At the a search for other structures (r2SCAN, from learned potentials' guesses) level, La2Tl (space group Pnma, orthorhombic) shows a height above the crystal of the lowest other structure that a search finds of -14 meV per atom.
At the a search for other structures (r2SCAN, from learned potentials' guesses) level, Fe4AlSi (space group P3m1, trigonal) shows a height above the crystal of the lowest other structure that a search finds of -50 meV per atom.
According to a search for other structures (r2SCAN, from learned potentials' guesses), Ba2Sc2(B2O5)(BO3)2 (space group P-1) has a height above the crystal of the lowest other structure that a search finds of 42 meV per atom.
According to a search for other structures (r2SCAN, from learned potentials' guesses), Fe7Al2Si4 (space group P6/mmm) has a height above the crystal of the lowest other structure that a search finds of -66 meV per atom.
According to a search for other structures (r2SCAN, from learned potentials' guesses), TiMoN2 (space group P63/mmc, hexagonal) has a height above the crystal of the lowest other structure that a search finds of -123 meV per atom.